DFT results

r²SCAN predicts that Fe7Si in #139 has a formation energy per atom of -0.12 eV/atom.
r2SCAN+rVV10 gives SbSe in #12 a formation energy per atom of -0.15 eV/atom.
r²SCAN gives Cs2KScF6 in #225 a formation energy per atom of -3.60 eV/atom.
r²SCAN gives Ba2Pd6AlAs in #166 a formation energy per atom of -0.73 eV/atom.
r²SCAN predicts that CaPt2GaSn in #129 has a formation energy per atom of -0.84 eV/atom.
r²SCAN predicts that SrScO(AsO4) in #15 has a formation energy per atom of -2.76 eV/atom.
r2SCAN+rVV10 gives Tl2UCl5F in Cm a formation energy per atom of -2.00 eV/atom.
r²SCAN predicts that TiPt in Cmcm has a formation energy per atom of -1.00 eV/atom.